First-principles data

Q: What does DFT-r2SCAN give for ordered In$_{0.5}$Al$_{0.5}$N in Pmn2$_1$?
A: The V/N is 13 Å^3/atom.